First-principles data

[r2SCAN meta-GGA] W2MoReTe8 (space group Pm): DOS within ~0.4 eV of EF = 0.349 states/eV per atom
[rSCAN] SbBP2 (space group P3m1), at 3 GPa: DOS within ~0.4 eV of EF = 0.263 states/eV per atom
[DFT (PBE)] HfZrAs2P2 (space group Pm), +2.4% uniaxial strain along [100], other dimensions held: DOS within ~0.4 eV of EF = 0.165 states/eV per atom, E(ε) − E(0) = 6.430 meV per atom, σ (uniaxial, tension positive) = 4.784 GPa
[PBE+D3(BJ)] Hf2SSeTe2 (space group P3m1), P3m1 atomic arrangement with 20% mixed pairs: DOS within ~0.4 eV of EF = 0.221 states/eV per atom
[GFN1-xTB (tight binding)] Si7C4Ge3 (space group R3m), under 1 GPa: DOS within ~0.4 eV of EF = 0.261 states/eV per atom
[DFT (PBEsol)] Na2V3S6Te (space group P-62m), +3.38% shear strain between [0001] and [1-100]: DOS within ~0.4 eV of EF = 0.403 states/eV per atom, E(ε) − E(0) = 0.476 meV per atom, shear component of the stress tensor = 0.252 GPa
[DFT (PBE)] CoCu3Al8 (space group C2), +0.5% biaxial strain in the (001) plane: DOS within ~0.4 eV of EF = 0.397 states/eV per atom
[MS2] InB5N2Sb4 (space group P3m1): DOS within ~0.4 eV of EF = 0.126 states/eV per atom
[r2SCAN meta-GGA] NbWAl10 (space group R-3), -1% uniaxial strain along [0001]: DOS within ~0.4 eV of EF = 0.192 states/eV per atom, E(ε) − E(0) = 1.324 meV per atom, σ (uniaxial, tension positive) = -2.759 GPa
[DFT (PBEsol)] TiMo2SnTe8 (space group C2/m): DOS within ~0.4 eV of EF = 0.570 states/eV per atom
[DFT (PBE)] RuCo3Si8 (space group R-3m), -1.2% uniaxial strain along [1-100]: DOS within ~0.4 eV of EF = 0.362 states/eV per atom, E(ε) − E(0) = 0.812 meV per atom, σ (uniaxial, tension positive) = -1.722 GPa
[rev-vdW-DF2] W2Sn2S5Te3 (space group P3m1), under biaxial strain of +1% in the (0001) plane: DOS within ~0.4 eV of EF = 0.262 states/eV per atom, E(ε) − E(0) = 2.237 meV per atom, average in-plane normal stress (+ tensile, − compressive) = 1.591 GPa
[DFT (PBE)] Nb5MoC3B3 (space group P3m1): DOS within ~0.4 eV of EF = 0.439 states/eV per atom
[rSCAN] GaB12C2 (space group R-3m): DOS within ~0.4 eV of EF = 0.123 states/eV per atom
[DFT (PBE)] HfNb5N6 (space group P-31m): DOS within ~0.4 eV of EF = 0.367 states/eV per atom
[DFT (PBEsol)] TiMoN2 (space group P-6): DOS within ~0.4 eV of EF = 0.183 states/eV per atom
[PBE+D3(BJ)] W3MoS4Te4 (space group Pm): DOS within ~0.4 eV of EF = 0.292 states/eV per atom
[rev-vdW-DF2] VHfTaC3 (space group P-3m1), +1.6% uniaxial deformation along [0001]: DOS within ~0.4 eV of EF = 0.352 states/eV per atom
[LDA+SOC] MoRe3S4Te4 (space group R3m), +1.5% biaxial strain in the (0001) plane: DOS within ~0.4 eV of EF = 0.262 states/eV per atom
[DFT (PBE)] NiPdRh4S8 (space group F-43m), under biaxial strain of +1.2% in the (001) plane: DOS within ~0.4 eV of EF = 0.632 states/eV per atom, E(ε) − E(0) = 2.208 meV per atom, average in-plane normal stress (+ tensile, − compressive) = 1.468 GPa
[DFT (PBEsol)] YIn7N8 (space group P4/mmm) (remark: doubtful): DOS within ~0.4 eV of EF = 0.028 states/eV per atom
[DFT (PBEsol)] TaMoS4 (space group P-3m1): DOS within ~0.4 eV of EF = 0.319 states/eV per atom
[DFT (PBE)] GaAl3P2N6 (space group P3m1): DOS within ~0.4 eV of EF = 0.137 states/eV per atom
[DFT (PBE)] Nb2ZrN3 (space group P2/m), constrained to the Hf2ZrN3 lattice: DOS within ~0.4 eV of EF = 0.455 states/eV per atom